Computed values

Q: What does DFT-PBEsol give for KInAg2F4 in Pm, No. 6 (remark: without LO-TO splitting)?
A: The highest optical phonon frequency at Γ is 356 cm-1.

Q: What does r²SCAN0 give for ZnGa2STe2Se in P1, No. 1?
A: The calculated E_gap is 2.6 eV.

Q: What does DFT-PBEsol give for WFe2Ni in P4/mmm, No. 123?
A: The B0 is 238 GPa.

Task: estimate the DFT (LDA) result for Co4Al3Ge in P4/mmm, No. 123 (remark: doubtful).
Answer: formation energy -0.6 eV per atom

Q: What does DFT-HSE06 give for BeHg3S4 in I-42m, No. 121 (ε_biax = -0.5% in the (001) plane)?
A: The unit-cell parameter a is 5.622 Å, the lattice constant c is 11.26 Å, the density is 6.895 g cm⁻³, the mean nearest-neighbour distance is 2.287 Å, the d_min(Hg–first shell) is 2.549 Å and the longest center-to-vertex distance in the Hg coordination polyhedron is 2.571 Å.

Q: What does N12 give for germylrubidium in P21/m, No. 11?
A: The average high-frequency dielectric constant is 3.388 and the mean long-wavelength refractive index is 1.841.

Task: estimate the DFT-r2SCAN result for Be2Cd2SeTe3 in Fmm2, No. 42 (remark: doubtful).
Answer: effective mass of electrons 0.17 m0

Q: What does DFT-r2SCAN give for CaRh3Ga2 in P6/mmm, No. 191?
A: The volume per atom is 17 Å3/atom.

Q: What does DFT-PBEsol give for Li2ScBiTe4 in P2/m, No. 10 (keeping the Li2YBiTe4 lattice) (remark: without LO-TO splitting)?
A: The highest optical phonon frequency at Γ is 222 cm-1.

Task: estimate the DFT-r2SCAN result for D022 VPd3 (ε_biax = +1% in the (001) plane).
Answer: electronic DOS in a window of about ±0.2 eV centered on the Fermi energy 0.861 states/eV per atom, average vF 3.184 10⁵ m/s, electron spin polarization in an energy window around EF 41.24 %, maximum site-projected spin moment 1.583 Bohr magnetons, E_strain 1.827 meV atom⁻¹ and average in-plane stress (tensile positive) 1.964 GPa

Task: estimate the DFT-r2SCAN result for V5Pt in C2/m (on the lattice of Ta5Pt) (remark: without LO-TO splitting).
Answer: highest optical phonon frequency at Γ 221 cm-1

Task: estimate the HISS result for Ba4Se2BrCl3 in Cm, No. 8.
Answer: calculated direct band gap 4.527 eV

Q: What does MACE-MPA-0 (machine-learned potential) give for AgAl5 in Pmmm, No. 47?
A: The formation energy is 0.0 eV per atom.

Task: estimate the PET-MAD-S 1.6 (machine-learned potential) result for SrCaLi in P4/nmm, No. 129 (remark: without LO-TO splitting).
Answer: highest optical phonon frequency at Γ 247 cm-1

Task: estimate the DFT-PBEsol result for GdAgGa2Al in I-4m2, No. 119.
Answer: volume per atom 19 Å3/atom

Q: What does DFT-PBEsol give for B3AlN2As2 in Cm?
A: The formation energy is -0.2 eV per atom.

Q: What does DFT-r2SCAN give for BeZn3Te4 in P-43m (-3% biaxial strain in the (001) plane)?
A: The E_strain is 12.57 meV atom⁻¹ and the average in-plane stress (tensile positive) is -2.583 GPa.

Task: estimate the DFT-r2SCAN result for Be2Ge2PAs3 in C2, No. 5.
Answer: unit-cell parameter a 11.99 Å, lattice parameter b 5.350 Å, lattice constant c 5.342 Å, density 4.537 g cm⁻³, mean nearest-neighbour distance 2.249 Å and conventional unit-cell parameter β 116.4 °

Q: What does TASK give for Li2RbPSeS3 in Cm, No. 8?
A: The effective mass of electrons is 0.73 m0.

Q: What does Stillinger-Weber (force field) give for Zn5SSe3Te in R3m, No. 160?
A: The B0 is 81 GPa.

Q: What does MGGAC give for In2AlGaS4 in P1 (on the lattice of In2AlGaSe4)?
A: The calculated direct band gap is 1.597 eV.

Q: What does DFT-r2SCAN give for InGa2 in I4/mmm, No. 139?
A: The electronic DOS in a window of about ±0.2 eV centered on the Fermi energy is 0.353 states/eV per atom, the average vF is 12.29 10⁵ m/s, the free-carrier plasma energy averaged over all directions is 10.75 eV, the ħω_p,ab is 11.33 eV, the intraband plasma frequency ωp (E ∥ c) is 9.502 eV and the product of resistivity and electron mean free path, averaged over directions is 6.792 10⁻¹⁶ Ω m².

Q: What does MACE-MPA-0 (machine-learned potential) give for Ir4NiAu in P4/mmm, No. 123?
A: The formation energy is 0.2 eV per atom.

Q: What does N12 give for Cu3GeN in Pm-3m, No. 221?
A: The electronic DOS in a window of about ±0.2 eV centered on the Fermi energy is 0.423 states/eV per atom.